We ran r²SCAN+U on trirutile FeNiLiF6 (P4_2nm, no. 102) and found that its ρ is 4.00 g/cm³ and its energy relative to competing phases is -10 meV per atom.
We ran r²SCAN+rVV10 on Cu2SiS3 (Imm2, no. 44) and found that its ρ is 4.03 g/cm³, its energy relative to competing phases is 14 meV per atom and its energy of cohesion is 4.26 eV per atom. In experiments on Cu2SiS3 (hexagonal (wurtzite), P63mc), the density is 3.81 g/cm³ (experimental, not X-ray).
When InAg2Ti6 (I4/mmm, no. 139) (spin polarisation off) is calculated with r2SCAN, the ρ is 6.48 g/cm³, the energy of cohesion is 4.12 eV per atom and the Fermi-level density of states is 0.693 per eV per atom.
We ran r2SCAN on tetragonal CuKF3 (I4/mcm, no. 140) and found that its ρ is 4.00 g/cm³, its energy relative to competing phases is -32 meV per atom and its energy of cohesion is 3.87 eV per atom.
We ran r2SCAN on LiGa (Fd-3m) and found that its ρ is 4.33 g/cm³, its energy of cohesion is 2.57 eV per atom and its Fermi-level density of states is 0.08 per eV per atom.
We ran r2SCAN on Cu2Y2O5 (Pna2_1, no. 33) and found that its ρ is 5.42 g/cm³, its energy relative to competing phases is 30 meV per atom and its energy of cohesion is 5.81 eV per atom.
When Fe3TiCaP3 (P4/nmm, no. 129) is calculated with r²SCAN+rVV10, the ρ is 4.95 g/cm³, the energy relative to competing phases is 60 meV per atom, the energy of cohesion is 4.85 eV per atom and the Fermi-level density of states is 0.40 per eV per atom.
When BiBaK (P6_3/mmc, no. 194) is calculated with PBE, the ρ is 5.12 g/cm³, the energy of cohesion is 2.50 eV per atom and the Fermi-level density of states is 0.01 per eV per atom.